First-principles data

The removal of one surface atom as Si(g) on bare Si(111), with adatoms and rest atoms (2×2) (1.53 nm² cell) was studied in HSE06//r2SCAN+rVV10 (remark: not checked against measurements; an upper bound), where its removal energy at the easiest site found, with any ligands taken from the surface equals 5.11 eV.